First-principles data

| Compound | Space group | Method | Average volume per atom [Å3/atom] |
|---|---|---|---|
| Rh₂VMg | P4/mmm, No. 123 | r2SCAN | 14.3 |
| Ga₂Ca₂Se₅ | P3̄m1, No. 164 | rev-vdW-DF2 | 26.2 |
| Mo₂ZrHfSi₂ | I4mm, No. 107 | HSE06 | 16.8 |
| TiLaAs | P4/nmm, No. 129 | HSEsol | 21.9 |
| AuMoHf₂ | Fm3̄m, No. 225 | LDA | 17.6 |
| Ca4CdAs | P4/mmm | PET-OMat-S (machine-learned potential) | 33.1 |
| GaAl₂AsP₂ | I4̄m2, No. 119 | r2SCAN | 21.2 |
| Al₂Ni₄ZrY | P6̄m2, No. 187 | SG4 | 15.1 |
| ZnLaSi | P6̄m2, No. 187 | r2SCAN | 22.6 |
| half-Heusler SnRhTa | - | PBEsol | 19.1 |
| PbCs₂BrCl₂I | Imm2, No. 44 | r2SCAN | 44.3 |
| Al₃AgZr₃Si₂ | P6̄2m, No. 189 | PET-OMat-S (machine-learned potential) | 17.5 |